r2SCAN meta-GGA run on YAM (yttrium aluminum monoclinic) finished: m_e* (DOS) = 0.50 mₑ, effective density of states at the conduction band edge at room temperature = 8.9e+18 cm^-3, energy separation between the two lowest conduction bands = 0.71 eV, m_h = 9.3 mₑ, hole DOS mass m_dh = 13 mₑ, effective valence band density of states (300 K) = 1.2e+21 cm^-3
r2SCAN+rVV10 run on NaTlSe (Pnma) finished: m_e* (DOS) = 1.2 mₑ, effective density of states at the conduction band edge at room temperature = 3.5e+19 cm^-3, energy separation between the two lowest conduction bands = 0.00 eV, m_h = 0.62 mₑ, hole DOS mass m_dh = 1.0 mₑ, effective valence band density of states (300 K) = 2.6e+19 cm^-3
r2SCAN+rVV10 run on Ga2AlSb3 (I-4m2) finished: m_e* (DOS) = 0.11 mₑ, effective density of states at the conduction band edge at room temperature = 9.7e+17 cm^-3, energy separation between the two lowest conduction bands = 0.23 eV, m_h = 0.31 mₑ, hole DOS mass m_dh = 0.98 mₑ, effective valence band density of states (300 K) = 2.4e+19 cm^-3
r2SCAN meta-GGA run on DyMoB4 (Pbam) finished: m_e* (DOS) = 1.6 mₑ, effective density of states at the conduction band edge at room temperature = 5.2e+19 cm^-3, energy separation between the two lowest conduction bands = 0.05 eV, m_h = 0.46 mₑ, hole DOS mass m_dh = 1.3 mₑ, effective valence band density of states (300 K) = 3.6e+19 cm^-3
r2SCAN meta-GGA run on Fr2ZrTe3O12 (R-3m) finished: m_e* (DOS) = 0.47 mₑ, effective density of states at the conduction band edge at room temperature = 8.2e+18 cm^-3, energy separation between the two lowest conduction bands = 2.85 eV, m_h = 2.9 mₑ, hole DOS mass m_dh = 8.2 mₑ, effective valence band density of states (300 K) = 5.9e+20 cm^-3
r2SCAN meta-GGA run on BiMnPa2O8 (I-4) finished: m_e* (DOS) = 8.5 mₑ, effective density of states at the conduction band edge at room temperature = 6.2e+20 cm^-3, energy offset of the next same-spin conduction band = 1.51 eV, E_CBM(opposite spin) − E_CBM = 1.56 eV, m_h = 1.6 mₑ, hole DOS mass m_dh = 1.5 mₑ
r2SCAN+rVV10 run on LiGaSnSe4 (I-4) finished: m_e* (DOS) = 0.30 mₑ, effective density of states at the conduction band edge at room temperature = 4.1e+18 cm^-3, energy separation between the two lowest conduction bands = 1.11 eV, m_h = 1.3 mₑ, hole DOS mass m_dh = 5.7 mₑ, effective valence band density of states (300 K) = 3.4e+20 cm^-3
r2SCAN+rVV10 run on LiPbP (R-3m) finished: m_e* (DOS) = 1.4 mₑ, effective density of states at the conduction band edge at room temperature = 4.3e+19 cm^-3, energy separation between the two lowest conduction bands = 0.12 eV, m_h = 0.43 mₑ, hole DOS mass m_dh = 0.51 mₑ, effective valence band density of states (300 K) = 9.1e+18 cm^-3
r2SCAN meta-GGA run on CaIrTeO6 (P-31c) finished: m_e* (DOS) = 12 mₑ, effective density of states at the conduction band edge at room temperature = 1e+21 cm^-3, energy offset of the next same-spin conduction band = 2.01 eV, m_h = 3.5 mₑ, hole DOS mass m_dh = 9.6 mₑ, effective valence band density of states (300 K) = 7.4e+20 cm^-3
r2SCAN meta-GGA run on Ba2LaOsO6 (Fm-3m) finished: m_e* (DOS) = 1.5 mₑ, effective density of states at the conduction band edge at room temperature = 4.8e+19 cm^-3, energy offset of the next same-spin conduction band = 0.58 eV, m_h = 2.0 mₑ, hole DOS mass m_dh = 3.0 mₑ, effective valence band density of states (300 K) = 1.3e+20 cm^-3
r2SCAN meta-GGA run on LiCr5S8 (Cm) finished: m_e* (DOS) = 8.7 mₑ, effective density of states at the conduction band edge at room temperature = 6.4e+20 cm^-3, energy offset of the next same-spin conduction band = 0.00 eV, m_h = 9.3 mₑ, hole DOS mass m_dh = 7.1 mₑ, effective valence band density of states (300 K) = 4.8e+20 cm^-3
r2SCAN+rVV10 run on LuAgTe2 (P-3m1) finished: m_e* (DOS) = 2.4 mₑ, effective density of states at the conduction band edge at room temperature = 9.1e+19 cm^-3, energy separation between the two lowest conduction bands = 1.16 eV, m_h = 0.29 mₑ, hole DOS mass m_dh = 0.63 mₑ, effective valence band density of states (300 K) = 1.2e+19 cm^-3
r2SCAN meta-GGA run on Rb3DyTa2O8 (P-3m1) finished: m_e* (DOS) = 0.50 mₑ, effective density of states at the conduction band edge at room temperature = 8.8e+18 cm^-3, energy separation between the two lowest conduction bands = 0.20 eV, m_h = 4.6 mₑ, hole DOS mass m_dh = 9.6 mₑ, effective valence band density of states (300 K) = 7.5e+20 cm^-3
r2SCAN meta-GGA run on SrPu4O12 (C2/m) finished: m_e* (DOS) = 6.9 mₑ, effective density of states at the conduction band edge at room temperature = 4.5e+20 cm^-3, energy offset of the next same-spin conduction band = 0.13 eV, m_h = 4.1 mₑ, hole DOS mass m_dh = 5.4 mₑ, effective valence band density of states (300 K) = 3.1e+20 cm^-3
r2SCAN meta-GGA run on MgAl6O10 (Cm) finished: m_e* (DOS) = 0.58 mₑ, effective density of states at the conduction band edge at room temperature = 1.1e+19 cm^-3, energy separation between the two lowest conduction bands = 0.46 eV, m_h = 3.7 mₑ, hole DOS mass m_dh = 4.3 mₑ, effective valence band density of states (300 K) = 2.3e+20 cm^-3
r2SCAN+rVV10 run on CsBeAs (C2/m) finished: m_e* (DOS) = 2.9 mₑ, effective density of states at the conduction band edge at room temperature = 1.3e+20 cm^-3, energy separation between the two lowest conduction bands = 0.16 eV, m_h = 0.44 mₑ, hole DOS mass m_dh = 3.2 mₑ, effective valence band density of states (300 K) = 1.5e+20 cm^-3